Calculated properties

Calculations on GaAl3N3As (space group P3m1) (-2.4% biaxial strain in the (0001) plane) with LDA yield a volume of 12.6 Å³/atom.
Calculations on MoNb2TaC4 (space group Pmmm) with r²SCAN+D3(BJ)-ATM yield a volume of 10.9 Å³/atom.